RhLi4H6 (R-3c)
functional: DFT (r2SCAN)
plasma frequency: 3.35 eV
rms Fermi velocity: 4.39 ×10⁵ m/s
resistivity times mean free path: 20.4 ×10⁻¹⁶ Ω m²
lowest plasma frequency: 3.34 eV
highest plasma frequency: 3.38 eV
resistivity times mean free path along best axis: 19.0 ×10⁻¹⁶ Ω m²

Bi6VO12 (R-3)
functional: DFT (r2SCAN)
plasma frequency: 1.59 eV
rms Fermi velocity: 1.76 ×10⁵ m/s
resistivity times mean free path: 39.6 ×10⁻¹⁶ Ω m²
lowest plasma frequency: 0.93 eV
highest plasma frequency: 1.83 eV
resistivity times mean free path along best axis: 31.1 ×10⁻¹⁶ Ω m²